Task: estimate the r2SCAN+rVV10 result for the etch step (*Ge)GeH(OH)2 + HF(g) → *GeH + GeHF(OH)2(g) (HF breaking the last Ge-Ge back bond) on H/Ge(111) at a coverage of one H on every top-layer Ge atom (1.25 nm² cell) (remark: its k-points omit Γ, so the gap may be too wide).
Answer: pre-reaction highest occupied energy level of the slab with respect to vacuum -4.74 eV, vacuum-aligned LUMO level of the starting slab -3.25 eV and top of the slab's occupied states relative to vacuum at the end of the step, with any evolved gas removed -4.69 eV

Q: What does r2SCAN+rVV10 give for the etch step (*O)3SiF + HF(g) + NH3(g) → (*O)2SiF2 + *OH + NH3(g) (HF breaking the Si-O back bond, with NH3 as the proton's relay) on amorphous SiO2 with a surface F coverage of 4.1 nm⁻² (at the Si that starts bonded to F at 1.56, O at 1.61, O at 1.62 and O at 1.64 Å, whose 1.64 Å bond breaks, 1.45 nm² cell) (remark: one edge is a state of the slab's back; one patch of a glass that a learned potential made; one site of one small amorphous model; the surface is metastable, as it has a lower form)?
A: The pre-reaction highest occupied energy level of the slab with respect to vacuum is -8.84 eV, the vacuum-aligned LUMO level of the starting slab is -2.35 eV, the top of the slab's occupied states relative to vacuum at the end of the step, with any evolved gas removed is -8.89 eV and the position of the slab's lowest empty electronic level after the step and loss of any gaseous product (vacuum level set to zero) is -2.37 eV.

Task: estimate the r2SCAN+rVV10 result for the etch step (*Si)2(*SiCl)SiCl + FNO(g) → (*Si)(*SiCl)SiClF + *Si(NO) (FNO breaking the Si-Si back bond) on Si(100)-2×1 with the dangling bond of every dimer atom saturated by one Cl (1.18 nm² cell) (remark: its k-points omit Γ, so the gap may be too wide).
Answer: pre-reaction highest occupied energy level of the slab with respect to vacuum -6.21 eV and vacuum-aligned LUMO level of the starting slab -4.71 eV

Task: estimate the r2SCAN+rVV10 result for the etch step (*N)3SiF + FNO(g) → (*N)2SiF2 + *N(NO) (FNO breaking the Si-N back bond) on amorphous Si3N4 with 4.3 F and 4.3 NH per nm² (at the Si that starts bonded to F at 1.58, N at 1.73, N at 1.77 and N at 1.80 Å, whose 1.77 Å bond breaks, 1.16 nm² cell) (remark: one patch of a glass that a learned potential made; one site of one small amorphous model; the surface is metastable, as it has a lower form).
Answer: pre-reaction highest occupied energy level of the slab with respect to vacuum -6.24 eV and vacuum-aligned LUMO level of the starting slab -2.20 eV